First-principles data

Task: estimate the harmonic transition-state theory on optB88-vdW//rev-vdW-DF2 result for the reaction RhCp(CO)2* + H* → Rh(CO)2* + CpH* on Rh(100) (remark: the same calculation in rev-vdW-DF2 missed its lab check on barriers; the saddle is only one stage's, and another may be higher; DFT didn't follow the whole path).
Answer: 300 °C reverse rate constant per site at unit coverages, log10(k/s⁻¹) 3.4

Q: What does harmonic transition-state theory on optB88-vdW//rev-vdW-DF2 give for NH* → H* + N* on NH-precovered Ir(211) (9.1 NH/nm²) (1.09 nm² cell) (remark: the same calculation in rev-vdW-DF2 missed its lab check on clean surfaces' barriers; the layer rearranges into a higher form than its reference, and a lower one may exist; the barrier may be too high, as the path starts above the reactants' lowest state)?
A: The 300 °C reverse rate constant per site at unit coverages, log10(k/s⁻¹) is 6.6.

Task: estimate the harmonic transition-state theory on RPBE//rev-vdW-DF2 result for cleavage of Si2H6* to 2 SiH3* on Si-terminated C54-TiSi2(111) at 1.7 C6H6 nm⁻² precoverage (1.82 nm² cell) (remark: the saddle is mainly another motion than the bond's breaking; further bonds break past the saddle).
Answer: 300 °C reverse rate constant per site at unit coverages, log10(k/s⁻¹) 8.5 and base-10 logarithm of the reaction probability per incident gas molecule at 300 °C, if not blocked by the layer -8.7

Task: estimate the harmonic transition-state theory on rev-vdW-DF2 result for the reaction Al(CH3CH(CH2)CH3)2(EtCp)* → Al(CH3CH(CH2)CH3)2* + (EtCp)* on Al/Ru-terminated RuAl(110) (remark: this method missed its lab check on barriers).
Answer: 300 °C reverse rate constant per site at unit coverages, log10(k/s⁻¹) 7.7 and log10 γ at 300 °C, γ = reaction probability per gas-surface collision 0.0

Q: What does harmonic transition-state theory on RPBE//rev-vdW-DF2 give for N2H4(a) → NH2NH(a) + H(a) on Ru(0001) precovered with 2.9 trimethylenemethane/nm² (1.02 nm² cell, tmm: trimethylenemethane)?
A: The 300 °C reverse rate constant per site at unit coverages, log10(k/s⁻¹) is 3.3.

Q: What does harmonic transition-state theory on optB88-vdW//rev-vdW-DF2 give for the reaction Cu(dmap)2* → Cu(CH3N(CH2)CH2CH(CH3)O)(dmap)* + H* on Al/Cu-terminated θ-CuAl2(101) (dmap: 1-dimethylamino-2-propoxide) (remark: the same calculation in rev-vdW-DF2 missed its lab check on barriers; the surface itself rearranges; it probably has a faster way to split)?
A: The 300 °C reverse rate constant per site at unit coverages, log10(k/s⁻¹) is -2.2.

Task: estimate the harmonic transition-state theory on RPBE//rev-vdW-DF2 result for dissociation of adsorbed SiH3Cl into SiH2Cl* and H* on Si-terminated NbSi2(10-12) bearing 3.9 N(CH3)2 per nm² (1.53 nm² cell) (remark: the layer rearranges into a higher form than its reference, and a lower one may exist).
Answer: 300 °C reverse rate constant per site at unit coverages, log10(k/s⁻¹) 6.6

Task: estimate the harmonic transition-state theory on rev-vdW-DF2 result for the reaction HfCpCl* → Hf(Cp)* + Cl* on Si-terminated HfSi(210) (axes b < c < a) (remark: this method missed its lab check on barriers; a lower minimum than the products' lies just after the saddle).
Answer: 300 °C reverse rate constant per site at unit coverages, log10(k/s⁻¹) 9.9

Task: estimate the harmonic transition-state theory on optB88-vdW//rev-vdW-DF2 result for acac elimination, SiCl3OC(CH3)(CHC(CH3)(O))* → acac* + SiCl3*, on Ni/Si-terminated NiSi(010) (b < a < c axis convention) (acac: acetylacetonate) (remark: the same calculation in rev-vdW-DF2 missed its lab check on barriers; the path may rise further; only an estimate, as no saddle converged).
Answer: 300 °C reverse rate constant per site at unit coverages, log10(k/s⁻¹) -0.4 and log10 γ at 300 °C, γ = reaction probability per gas-surface collision 0.0

Q: What does harmonic transition-state theory on optB88-vdW//rev-vdW-DF2 give for the elementary step CH3CH2I(ad) → CH3CHI(ad) + H(ad) on acac-modified Mo(110) (ligand density 2.3 nm⁻²) (1.75 nm² cell, acac: acetylacetonate) (remark: the same calculation in rev-vdW-DF2 missed its lab check on clean surfaces' barriers; an adsorbed state may be short-lived; the layer has a lower arrangement that the search missed)?
A: The 300 °C reverse rate constant per site at unit coverages, log10(k/s⁻¹) is 6.0.

Q: What does harmonic transition-state theory on r2SCAN+rVV10//rev-vdW-DF2 give for the reaction PF3* → PF2* + F* on Al-terminated NiAl(100) (remark: the same calculation in rev-vdW-DF2 missed its lab check on barriers; an adsorbate has partly split; further bonds break past the saddle)?
A: The 300 °C reverse rate constant per site at unit coverages, log10(k/s⁻¹) is -3.8.

Q: What does harmonic transition-state theory on RPBE//rev-vdW-DF2 give for the reaction Rh(cyclo[CCHCHCHCH])* → Rh* + cyclo[CCHCHCHCH]* on Si-terminated MnP-type RhSi(011) (axes b < a < c) precovered with 15.2 Si per nm² (1.58 nm² cell) (remark: the saddle has no imaginary mode on a rigid slab; the surface itself rearranges)?
A: The 300 °C reverse rate constant per site at unit coverages, log10(k/s⁻¹) is 4.1.

Task: estimate the harmonic transition-state theory on RPBE//rev-vdW-DF2 result for the reaction CN* → C* + N* on Al/Co-terminated CoAl(110) precovered with 4.4 N per nm² (0.91 nm² cell) (remark: the program warned about an electronic state; the layer rearranges into a higher form than its reference, and a lower one may exist; the surface itself rearranges).
Answer: 300 °C reverse rate constant per site at unit coverages, log10(k/s⁻¹) 5.4

Task: estimate the harmonic transition-state theory on rev-vdW-DF2 result for the surface step SiH4* + Cl* → SiH3* + HCl* on the Si-terminated CoSi2(111) surface carrying 9.9 preadsorbed Cl per nm² (1.12 nm² cell) (remark: this method missed its lab check on clean surfaces' barriers; the surface itself rearranges; the layer rearranges into a lower form than its reference; an adsorbed state may be short-lived; the layer has a lower arrangement that the search missed; the barrier may be too high, as the path starts above the reactants' lowest state; the layer rearranges into a higher form than its reference, and a lower one may exist; may include a further rebuilding of the surface).
Answer: 300 °C reverse rate constant per site at unit coverages, log10(k/s⁻¹) -4.3

Task: estimate the harmonic transition-state theory on optB88-vdW//rev-vdW-DF2 result for the reaction IrF* → Ir* + F* on Si-terminated IrSi(011) (axes b < a < c) precovered with 5.1 F per nm² (1.57 nm² cell) (remark: the same calculation in rev-vdW-DF2 missed its lab check on clean surfaces' barriers; the surface itself rearranges; the layer rearranges into a higher form than its reference, and a lower one may exist; an adsorbed state may be short-lived).
Answer: 300 °C reverse rate constant per site at unit coverages, log10(k/s⁻¹) 8.6

Q: What does harmonic transition-state theory on RPBE//rev-vdW-DF2 give for the reaction Zn(C2H5)2* → Zn(C2H5)* + C2H5* on Co(0001) (remark: it probably has a faster way to split; no saddle, as the path falls straight to the products; a reactant or product has no intact minimum)?
A: The 300 °C reverse rate constant per site at unit coverages, log10(k/s⁻¹) is -0.3.

Task: estimate the harmonic transition-state theory on rev-vdW-DF2 result for the reaction AlH(CH3)2* → AlH(CH3)* + CH3* on Al/Sc-terminated Al3Sc(111) precovered with 8.6 CH3 per nm² (1.16 nm² cell) (remark: this method missed its lab check on clean surfaces' barriers; the layer rearranges into a higher form than its reference, and a lower one may exist).
Answer: 300 °C reverse rate constant per site at unit coverages, log10(k/s⁻¹) 8.0

Task: estimate the harmonic transition-state theory on rev-vdW-DF2 result for SiH3Cl* dissociation into SiH2Cl* and H* on the Si-terminated (112) surface of tetragonal MoSi2 with 16.9 preadsorbed F atoms per nm² (1.24 nm² cell) (remark: this method missed its lab check on clean surfaces' barriers; the surface itself rearranges; the layer rearranges into a higher form than its reference, and a lower one may exist; the layer has a lower arrangement that the search missed; may include a further rebuilding of the surface).
Answer: 300 °C reverse rate constant per site at unit coverages, log10(k/s⁻¹) 5.8

Q: What does harmonic transition-state theory on optB88-vdW//rev-vdW-DF2 give for *CH3CCH2 → *CH3CCH + *H on the Si/Ti-terminated Ti5Si3(0001) facet (remark: the same calculation in rev-vdW-DF2 missed its lab check on barriers; the program warned about an electronic state; no saddle, as the path falls straight to the products)?
A: The 300 °C reverse rate constant per site at unit coverages, log10(k/s⁻¹) is -4.0.

Q: What does harmonic transition-state theory on r2SCAN+rVV10//rev-vdW-DF2 give for H transfer to the surface (SiH2Cl2* → SiHCl2* + H*) on the Si-terminated NiSi2(111) slab with a preadsorbed Ni layer of 15.6 atoms nm⁻² (1.15 nm² cell) (remark: the same calculation in rev-vdW-DF2 missed its lab check on clean surfaces' barriers)?
A: The 300 °C reverse rate constant per site at unit coverages, log10(k/s⁻¹) is 11.6 and the log10 γ at 300 °C, γ = reaction probability per gas-surface collision is 0.0.

Q: What does harmonic transition-state theory on optB88-vdW//rev-vdW-DF2 give for dissociation of adsorbed Al(CH3)I into Al(CH3)* and I* on Al-terminated ZrAl3(110) (D0₂₃ structure) (remark: the same calculation in rev-vdW-DF2 missed its lab check on barriers; no saddle was found on the path)?
A: The 300 °C reverse rate constant per site at unit coverages, log10(k/s⁻¹) is 11.3.

Q: What does harmonic transition-state theory on optB88-vdW//rev-vdW-DF2 give for the reaction NH3* + O* → NH2* + OH* on the Hf/N-terminated HfN(100) surface (remark: the same calculation in rev-vdW-DF2 missed its lab check on barriers)?
A: The 300 °C reverse rate constant per site at unit coverages, log10(k/s⁻¹) is 7.7.

Q: What does harmonic transition-state theory on optB88-vdW//rev-vdW-DF2 give for the reaction Al(C2H5)3* + NiCl2* → Al(C2H5)3Cl* + NiCl* on Al-terminated Ni2Al3(10-11) (remark: the same calculation in rev-vdW-DF2 missed its lab check on barriers; a reactant or product has no intact minimum; further bonds break past the saddle)?
A: The 300 °C reverse rate constant per site at unit coverages, log10(k/s⁻¹) is 5.7.